DFT results

Crystal  System  Functional  Remark  Thermochemical threshold at 0 K [eV]
gas-phase dissociative ionization e⁻ + IrH(chd) → Ir(chd) + H⁺ + 2 e⁻  chd: 1,3-cyclohexadiene  B2GP-PLYP-D3(BJ)//ωB97X-D3(BJ)  not checked against measurements  17.31